Calculated properties

| Formula | Space group | System | Method | Remark | Result |
|---|---|---|---|---|---|
| AlH(CH3)2 adsorbed on Al/Ni-terminated NiAl(110) precovered with 3.2 PF3 per nm² | - | 0.94 nm² cell | optB88-vdW//rev-vdW-DF2 | the same calculation in rev-vdW-DF2 missed its lab check on clean surfaces | E_ads (negative if bound) -1.62 eV; coverage-induced change in adsorption energy from the clean surface (positive if weaker) 0.10 eV |
| non-crystalline In-Ga oxide of metal composition In:Ga = 1:5 | - | Ga atom (bonded to 4 O; 3.57 Å from the defect) at interstitial H (charge -1; as a hydroxyl; nearest metals Ga at 2.4 Å, Ga at 2.5 Å, In at 2.6 Å, Ga at 3.0 Å and Ga at 3.1 Å) | HSE06 on r2SCAN geometries | such values missed their lab check; a learned potential made the glass; metals trap two of the electrons, and in HSE06 such forms are almost never as stable as charge +1 | C_Q (e²qQ/h) of ⁷¹Ga -17.9 MHz |
| α-cristobalite SiO2(101) with 4.9 single silanols per nm² | - | etch step (*O)3SiF + H2O(g) → (*O)2SiF(OH) + *OH (H2O breaking the Si-O back bond; biaxially strained by -2%), 1.57 nm² cell | r2SCAN+rVV10 | - | calculated band gap of the thin slab before the reaction step, including surface states 6.76 eV; calculated energy gap Eg of the thin slab with its surface states at the transition state 6.43 eV; calculated band gap of the thin slab with adsorbed products, including surface states 6.46 eV |
| monoclinic HfO₂(010) sandwiched between TiN(001) electrodes | - | Al on Hf's site (3.3 Å into the monoclinic HfO2(010) from the electrode's outer plane; nearest its centre are Al at 0.0 Å, O at 1.8 Å and O at 1.8 Å) in a stack | PBEsol on r2SCAN geometries | atoms' shifts narrowly missed their lab check; one small model of the interface; the stack has a lower, rebuilt form | change in Hf 4f binding energy on introducing the defect (initial-state model, 2-atom average at 3.6 Å from the defect centre) 0.04 eV; change in initial-state O 1s binding energy caused by the defect at one atom 3.7 Å from its centre -0.01 eV; change in initial-state Ti 2p binding energy caused by the defect at one atom 3.7 Å from its centre 0.01 eV |
| amorphous In-Zn oxide (In:Zn = 5:1) | - | In atom (bonded to 5 O; 3.15 Å from the defect) at interstitial H (charge +1; as a hydroxyl; nearest metals In at 2.6 Å, In at 2.8 Å, In at 2.9 Å, In at 2.9 Å and In at 3.1 Å) | DFT (r2SCAN) | not checked against measurements; a learned potential made the glass; without the cell's charged background, about 0.2 eV higher per unit of positive charge; with the core hole its sign may differ | initial-state chemical shift of the In 1s binding energy from its mean in the defect-free film -0.34 eV; In 1s binding energy shift without final-state effects, relative to the same atom in the absence of the defect -0.13 eV |
| hydrogen interstitial (H_i) in amorphous In-Hf oxide with In:Hf = 5:1 | - | N = 155 atoms, sample 5 | HSE06 (relaxed in HSE06) | a learned potential made the glass; not checked against measurements; the RPA puts such levels lower in energy | thermodynamic transition level (+1/-1) below EC (most favorable site per charge state, only hydride configurations at q = -1) -0.82 eV; EC − ε(+1/-1) with each charge state at its lowest-energy site -0.59 eV |
| Zn₇MgSe₈ | F4̄3m, cubic | manganese in an interstitial position, ordered phase of the alloy | DD-RSH-CAM | - | nearest-neighbor Mn-Se distance (charge state +2) 2.51 Å; nearest-neighbor Mn-Se distance (charge state +1) 2.49 Å |
| Hf(NMe2)4 adsorbed on bare tetragonal W2N(001), of the β-Mo2N type | - | 0.68 intact molecules per nm² | r2SCAN+rVV10 | the surface is metastable, as it has a lower form | surface distortion energy 0.64 eV; energy cost of distorting the adsorbate from its free geometry to its adsorbed geometry 2.52 eV; interaction energy between the deformed adsorbate and the deformed surface -8.03 eV; non-local van der Waals contribution to the adsorption energy -1.46 eV |
| c-indium(III) oxide | - | substitutional silver on the indium site, charge +1, spin 1/2, on the In site with 6 O at a mean 2.18 Å, about Ci symmetry, nucleus: In with 6 O at 2.12 to 2.26 Å, 3.37 Å from the atom with the most spin, mean of 2 alike | hybrid DFT (HSE06) | the isotropic part lacks core polarization | smallest-magnitude principal value of the ¹¹⁵In hyperfine tensor -50.6 MHz; ¹¹⁵In A-tensor principal component (middle in magnitude) -52.1 MHz; largest-magnitude principal component of the indium-115 hyperfine interaction -53.5 MHz |
| B migration in bulk Cu | - | - | DFT (PBEsol) | the same calculation in r2SCAN missed its lab check | Em of interstitial B 0.98 eV |
| Be substituting for W in amorphous W₆₄B₂₀N₁₆ | - | avg. over sites | PBEsol on r2SCAN geometries | not checked against measurements; a learned potential made the glass | energy of substitution with Be and W chemical potentials taken from the bulk elements 0.53 eV |
| Al₂O₃ on InP(001) with In termination | - | O atom (bonded to 1 P at 1.54 Å and 1 Al at 1.79 Å with an angle of 119°; bonded to the added P; 0.7 Å into the amorphous Al2O3 from the interface) at P on In's site (charge +2; 0.4 Å into the InP from the interface) in a stack | r2SCAN ΔSCF on HSE06 geometries | atoms' shifts narrowly missed their lab check; one small model of the interface; includes a wider rearrangement of the stack; atoms move off their sites | core-level shift (CLS) of O 1s from its mean binding energy inside the pristine (defect-free) amorphous Al₂O₃ 1.71 eV |
| Si dangling bond (backed by three Si) with added H near the interface of HfO2/SiO2 on Si(001) | - | 0.7 Å deep in Si, interface 4, bottom Si(001)/SiO₂ interface | HISS | one site in one model; shallow levels aren't counted; a lower structure may be missing | charge state stable for all Fermi levels in the Si band gap 0.00 e |
| TeO₂ in non-crystalline form | - | reaction Te-O + HF → Te-F + H-O of one molecule with one Te-O bond, local geometry of one site selected for a low transition state: Te–O 2.22 Å, Te–O–Te 132°, 4 O nearest neighbours at the attacked Te, 2 Te at the leaving O | r2SCAN+rVV10 | a learned potential made the glass; other bonds change too; the molecule splits at another bond first | ZPE correction to the reaction energy (from the gas-phase molecule and pristine glass) 0.06 eV |
| gaseous VI3 | - | name: vanadium triiodide | binary-encounter-Bethe (BEB) theory on G0W0 levels//ωB97X-D3(BJ) | not checked against measurements | total electron-impact ionization cross section Q_ion(70 eV) 19.5 Å²; total electron-impact ionization cross section Q_ion(100 eV) 18.0 Å²; total electron-impact ionization cross section Q_ion(200 eV) 13.4 Å²; total electron-impact ionization cross section Q_ion(500 eV) 7.55 Å²; total electron-impact ionization cross section Q_ion(1000 eV) 4.50 Å² |
| one boron atom introduced into the amorphous WSi₂ structure | - | in one cell, at the most stable site, with nearby atoms Si 1.99, Si 2.03, Si 2.04, Si 2.14, W 2.27, W 2.29 Å away, without zero-point energy | DFT (r2SCAN) | not checked against measurements; the glass itself settled at a site, which makes this unsure; a learned potential made the glass | E_sol per atom at the most stable site, α-rhombohedral B reference 0.06 eV |